Task: estimate the r²SCAN+rVV10 result for a Fe atom occupying a Ni lattice site in 2H-BaNiO₃ (1 of 6 replaced).
Answer: total spin moment m_s of the cell 2 Bohr magnetons and largest local magnetic moment (spin contribution) 1.857 Bohr magnetons

Task: estimate the r²SCAN result for a neutral Sc vacancy (12-fold site) in Mg3Sc4Rh (space group P4/mmm) (32-atom cell) (remark: doubtful).
Answer: total spin moment m_s of the cell 1.734 Bohr magnetons

Task: estimate the MS-PBEl result for an O atom occupying a N lattice site (site 3 of 7) in Sc₄In₃N₇ (space group Imm2) (1 of 14 replaced) (remark: doubtful).
Answer: total spin moment m_s of the cell 0.220 Bohr magnetons and largest local magnetic moment (spin contribution) 0.038 Bohr magnetons

Task: estimate the GGA-PBEsol result for an As atom occupying an O lattice site (1-fold site) in a sheet of ZrW₂O₈ (1 of 24 replaced).
Answer: total spin moment m_s of the cell 1 Bohr magnetons and largest local magnetic moment (spin contribution) 0.368 Bohr magnetons

Task: estimate the BLYP result for a Ta atom occupying a Re lattice site in Ba₂CoReO₆ (space group Fm3̄m) (1 of 4 replaced) (remark: not the ground state).
Answer: total spin moment m_s of the cell 10 Bohr magnetons and largest local magnetic moment (spin contribution) 2.456 Bohr magnetons

Q: What does r²SCAN+rVV10 give for a Zr atom occupying a Mg lattice site (4-fold site) in Mg₂SiO₄ (space group Cmc2₁) (1 of 12 replaced)?
A: The total spin moment m_s of the cell is 2 Bohr magnetons and the largest local magnetic moment (spin contribution) is 0.918 Bohr magnetons.

Task: estimate the LDA result for a Cd atom occupying a Ga lattice site in Zn₂GaNO₂ (space group Cmc2₁) (1 of 6 replaced).
Answer: total spin moment m_s of the cell 0.989 Bohr magnetons and largest local magnetic moment (spin contribution) 0.207 Bohr magnetons

Task: estimate the WC result for a neutral Se monovacancy (site 3 of 3) in Pb₈S₅Se₃ (space group Pm) (32 atoms/cell).
Answer: total spin moment m_s of the cell 0.000 Bohr magnetons and largest local magnetic moment (spin contribution) 0.000 Bohr magnetons

Task: estimate the HSEsol result for a neutral Cl monovacancy in a sheet of AsSeCl (36 atoms/cell) (remark: doubtful).
Answer: total spin moment m_s of the cell 1 Bohr magnetons

Task: estimate the WC result for a W atom occupying a Ga lattice site in cubic GaAs (1 of 16 replaced).
Answer: total spin moment m_s of the cell 1.074 Bohr magnetons and largest local magnetic moment (spin contribution) 0.582 Bohr magnetons

Task: estimate the PBEsol+SOC result for a neutral U monovacancy in USbTe (space group P4/nmm) (24 atoms/cell) (remark: doubtful).
Answer: total spin moment m_s of the cell 12.29 Bohr magnetons

Task: estimate the r²SCAN result for Cd substituting for Pt in L10 FePt (space group P4/mmm) (1 in 16) (remark: doubtful).
Answer: total spin moment m_s of the cell 56.49 Bohr magnetons

Q: What does GGA-PBEsol give for a neutral P monovacancy (next to 4 B) in AlB₂P₂As (space group P2₁) (48 atoms/cell)?
A: The total spin moment m_s of the cell is 1 Bohr magnetons and the largest local magnetic moment (spin contribution) is 0.262 Bohr magnetons.

Task: estimate the r²SCAN0 result for a neutral Mg monovacancy (site 1 of 2) in Mg₂Cd₃ZnSe₆ (space group Cm) (36 atoms/cell) (remark: doubtful).
Answer: total spin moment m_s of the cell 2 Bohr magnetons

Q: What does GGA-PBEsol give for a neutral Ta monovacancy in Ta₂VO₆ (space group C2/m) (36 atoms/cell)?
A: The total spin moment m_s of the cell is 7 Bohr magnetons and the largest local magnetic moment (spin contribution) is 1.466 Bohr magnetons.

Q: What does GGA-PBEsol give for a neutral Al monovacancy (site 4 of 4) in InGaAl₄P₆ (space group P3m1) (48 atoms/cell) (remark: doubtful: the moment doesn't fit the electron count, so bands are partly filled on this k-mesh)?
A: The total spin moment m_s of the cell is 1.212 Bohr magnetons and the largest local magnetic moment (spin contribution) is 0.299 Bohr magnetons.